Calculated properties

Within r2SCAN+rVV10, a surface Si atom (bonded to 3 Co and 2 Si, and to Al of the adsorbate; level with the adsorbate-free surface's top heavy atom; one of 3 alike) beside reacted AlMe3 (split into CH3Al (on Co and Si) and 2 × CH3 (on Si)) on clean Si-Co-Si trilayer-terminated CoSi₂(111) (areal coverage of 0.91 per square nanometer) (remark: other products may be lower) is found to have a smallest bonded Si–Co distance of 2.19 angstrom, a Si-Co bond length (max) of 2.27 angstrom, a shortest Si-Si bond distance of 2.53 angstrom, a maximum Si–Si bond length of 2.55 angstrom and a length of the Si-Al bond to the adsorbed species of 2.55 angstrom.